Calculated properties

formula	symmetry	method	bulk modulus B0 [GPa]
palladium sulfide	Fm-3m	GGA-PBE	125